DFT results

| compound | system | functional | remark | result |
|---|---|---|---|---|
| Si(111), with one H on each top Si atom | etch step (*Si)3Si(OH) + HF(g) → (*Si)2SiF(OH) + *SiH (HF breaking the Si-Si back bond), 1.15 nm² cell | HSE06-D3(BJ)//r2SCAN+rVV10 with a ωB97M-V cluster correction | not checked against measurements | E_ads of the reactant (negative if bound) -0.41 eV; reaction energy from separated reactants to product -0.58 eV |
| α-cristobalite SiO2(101) with a surface F concentration of 4.9 × 10¹⁴ atoms/cm² | etch step (*O)3SiF + FNO(g) → (*O)2SiF2 + *ONO (FNO breaking the Si-O back bond), lateral cell size: 1.63 nm² | HSE06-D3(BJ)//r2SCAN+rVV10 with a CCSD(T) cluster correction | not checked against measurements | E_ads of the reactant (negative if bound) -0.20 eV; reaction energy from separated reactants to product 0.35 eV |
| hydroxylated monoclinic ZrO2(001), with 7.5 bridging OH per nm² | reaction O-H* + AlEt3 → O-AlEt2* + C2H6 (first ligand exchange), 1.07 nm² cell | rev-vdW-DF2//r2SCAN+rVV10 | not checked against measurements | reactant adsorption energy (negative if bound) -1.54 eV; reaction energy ΔE, separated reactants → separated products -2.27 eV; reaction energy at the most stable site found, from separated reactants to separated products -3.11 eV; energy change from separated reactants to products still adsorbed on the surface -2.55 eV; energy cost of desorbing the gaseous product from the surface 0.28 eV |
| otherwise H-passivated Si(001)-2×1 surface | reaction SiH2Cl2(g) → SiH2Cl* + Cl* (dissociative adsorption; SiH2Cl goes to the P atom and Cl to the Si atom) at the two atoms of one dimer (bare Si and bare P), 2.36 nm² simulation cell | r2SCAN+rVV10 | not checked against measurements | reactant adsorption energy (negative if bound) -0.34 eV; reaction energy relative to the separated reactants -0.70 eV |
| clean (10-10)-oriented GaN surface | reaction B(C2H5)3(g) → B(C2H5)2* + C2H5* (dissociative adsorption; B(C2H5)2 goes to the N atom and C2H5 to the Ga atom) at two top atoms that surface each other across a trough (bare Ga and bare N), 1.32 nm² simulation cell | r2SCAN+rVV10 | not checked against measurements | reactant adsorption energy (negative if bound) -1.65 eV; reaction energy relative to the separated reactants -1.88 eV |
| hydrogen-terminated 4H-SiC(000-1) surface | reaction SiH3(g) + H* → SiH4(g) (abstraction by a radical) at a surface C atom, computational cell spanning 0.98 nm^2 | rev-vdW-DF2//r2SCAN+rVV10 | not checked against measurements | E_ads before reaction (negative = bound) -0.20 eV; overall reaction energy ΔE (isolated reactants → isolated products) 0.41 eV; relative energy of the adsorbed product state before desorption (separated reactants = 0) 0.24 eV; ΔE for desorption of the volatile product 0.17 eV |
| clean Ge(001)-(2×1) under −3.0% biaxial strain | reaction Si2H6(g) → Si2H5* + H* (dissociative adsorption) at the two atoms of one dimer (bare Ge and bare Ge), 2.41 nm² simulation cell | HSE06-D3(BJ)//r2SCAN+rVV10 | not checked against measurements | reactant adsorption energy (negative if bound) -0.76 eV; reaction energy relative to the separated reactants -1.93 eV |
| GaAs(110) surface terminated by one OH per top-layer Ga and one H per top-layer As | reaction O-H* + Hf(NMe2)4 → O-Hf(NMe2)3* + HNMe2 (first ligand exchange), 1.35 nm² simulation cell | HSE06-D3(BJ)//r2SCAN+rVV10 | not checked against measurements | reactant adsorption energy (negative if bound) -1.30 eV; reaction energy ΔE, separated reactants → separated products -1.49 eV; energy change from separated reactants to products still adsorbed on the surface -2.06 eV; energy cost of desorbing the gaseous product from the surface 0.57 eV |
| Si0.5Ge0.5(100)-(2×1), with one H on each dimer atom | reaction Si-H* + AlMe3 → Si-AlMe2* + CH4 (ligand exchange on a hydrogen-ended surface), 1.22 nm² cell | r2SCAN+rVV10 | not checked against measurements; one random arrangement of the alloy | reactant adsorption energy (negative if bound) -0.52 eV; reaction energy ΔE, separated reactants → separated products -0.70 eV; energy change from separated reactants to products still adsorbed on the surface -0.91 eV; energy cost of desorbing the gaseous product from the surface 0.21 eV |
| pristine (101) facet of anatase TiO2 | etch step *TiF + HF(g) → *TiF-F + H (on 1 O) (HF splitting its H-F bond; once the site has reacted with 1 HF), in-plane supercell area: 1.16 nm2 | r2SCAN+rVV10 | not checked against measurements | reactant adsorption energy before reaction (negative means binding) -0.84 eV; reaction energy from the separated reactants to the product 0.12 eV |
| β-phase Ga2O3(010) surface after hydroxylation, with areal densities of 5.8 nm⁻² for terminal OH and 5.8 nm⁻² for bridging OH | reaction O-H* + TiCl4 → O-TiCl3* + HCl (first ligand exchange), 1.37 nm² simulation cell | HSE06-D3(BJ)//r2SCAN+rVV10 | not checked against measurements | reactant adsorption energy (negative if bound) -1.96 eV; reaction energy at the most stable site found, from separated reactants to separated products -1.53 eV |
| β-ZrF4(100) | ligand transfer F* + CCl4 → Cl* + CFCl3, which hands Cl to a top Zr atom (originally bonded to 6 F), 1.54 nm² cell | rev-vdW-DF2//r2SCAN+rVV10 | not checked against measurements | reactant adsorption energy before reaction (negative means binding) -0.35 eV; overall reaction energy, separated reactants to separated products 0.11 eV; reaction energy with products still adsorbed, relative to the separated reactants 0.16 eV; desorption energy of the gaseous reaction product -0.05 eV |
| clean AlN(10-10) | reaction SiH4(g) → SiH3* + H* (dissociative adsorption; SiH3 goes to the N atom and H to the Al atom) at two bonded surface atoms (bare Al and bare N), 1.23 nm² cell | HSE06-D3(BJ)//r2SCAN+rVV10 | not checked against measurements | reactant adsorption energy (negative if bound) -0.67 eV; reaction energy relative to the separated reactants -2.77 eV |
| bare Cu(100) | etch step CH3Cl(g) → CH3 (on 2 Cu) + Cl (on 4 Cu) (CH3Cl breaking its C-Cl bond), 1.01 nm² cell | rev-vdW-DF2//r2SCAN+rVV10 | not checked against measurements | reactant adsorption energy before reaction (negative means binding) -0.36 eV; reaction energy from the separated reactants to the product -1.36 eV |
| (0001)-oriented Ru surface carrying 25% of a monolayer of O in hcp hollows with 2×2 ordering | reaction Pt(MeCp)Me3 → C9H15Pt* + H* (dissociative adsorption), 1.01 nm² simulation cell | RPBE//r2SCAN+rVV10 | not checked against measurements | reactant adsorption energy (negative if bound) 0.36 eV; reaction energy relative to the separated reactants 1.74 eV; reaction energy relative to the separated reactants, product at the best site found 1.27 eV |
| a-InGaZnO4 surface, OH coverage 6.9 nm⁻² | reaction O-W(NtBu)2(NMe2)* + H2O → O-W(NtBu)2(OH)* + HNMe2 (co-reactant's ligand exchange; following O-H* + W(NtBu)2(NMe2)2 → O-W(NtBu)2(NMe2)* + HNMe2; the grafted W is bonded to one O and one OH of the surface), 1.16 nm² simulation cell | ωB97M-V//r2SCAN+rVV10 | not checked against measurements; one patch of a glass that a learned potential made | reactant adsorption energy (negative if bound) -0.93 eV; reaction energy ΔE, separated reactants → separated products -0.43 eV; reaction energy at the most stable site found, from separated reactants to separated products -0.51 eV; energy change from separated reactants to products still adsorbed on the surface -0.48 eV; energy cost of desorbing the gaseous product from the surface 0.05 eV |